1. hexagonal TaS2(0001) contact on cubic BaO(100): r2SCAN+rVV10 with HSE06 band edges (remark: this method failed a lab check: a barrier's change between two metals on one substrate) electron injection barrier 2.55 eV, hole injection barrier 0.681 eV
2. Pt(001)/SnO2-terminated BaSnO3(001) interface: r2SCAN+rVV10 with HSE06 band edges electron injection barrier 0.786 eV
3. tetragonal Pt2Si(101) contact on cubic CaO(100): r2SCAN+rVV10 with HSE06 band edges (remark: this method failed a lab check: a barrier's change between two metals on one substrate) electron injection barrier 2.93 eV, hole injection barrier 2.38 eV
4. cubic Fe(100) contact on B1 NaI(100): r2SCAN+rVV10 with HSE06 band edges (remark: this method failed a lab check: a barrier's change between two metals on one substrate) electron injection barrier 1.27 eV, hole injection barrier 3.20 eV
5. Fm-3m NiSi2(110) on Fm-3m NaCl(100): r2SCAN+rVV10 with HSE06 band edges (remark: this method failed a lab check: a barrier's change between two metals on one substrate) electron injection barrier 3.37 eV, hole injection barrier 3.31 eV
6. monolayer SnS on TiS2: r2SCAN+rVV10 with HSE06 band edges (remark: this method failed a lab check: a barrier's change between two contacts, against spectra) electron injection barrier 1.91 eV, hole injection barrier 0.230 eV
7. I4/mmm TiAl3(112) on P63mc GaN(10-10), fit 2: r2SCAN+rVV10 with HSE06 band edges (remark: this method failed a lab check: a barrier's change between two metals on one substrate) electron injection barrier 0.878 eV, hole injection barrier 2.32 eV
8. cubic ErSb(100) contact on cubic SrS(100): r2SCAN+rVV10 with HSE06 band edges (remark: this method failed a lab check: a barrier's change between two metals on one substrate; 4f levels left out) electron injection barrier 0.469 eV, hole injection barrier 2.95 eV
9. GaP(110)/Rh2Si interface: r2SCAN with HSE06 band edges (remark: this method failed a lab check: a barrier's change between two contacts on one III–V crystal; this method failed a lab check: a barrier's change between two nitrides or other such compounds on Si or Ge) electron injection barrier 1.17 eV, hole injection barrier 1.07 eV
10. perovskite Ti3AlN(100) contact on B1 MgO(100): r2SCAN+rVV10 with HSE06 band edges (remark: this method failed a lab check: a barrier's change between two metals on one substrate) electron injection barrier 2.19 eV, hole injection barrier 4.50 eV
11. V(110)/La2O3(0001) interface: r2SCAN+rVV10 with HSE06 band edges electron injection barrier 0.998 eV
12. face-centered cubic Pt(100) contact on cubic NaCl(100): r2SCAN+rVV10 with HSE06 band edges (remark: this method failed a lab check: a barrier's change between two metals on one substrate) electron injection barrier 2.43 eV, hole injection barrier 4.25 eV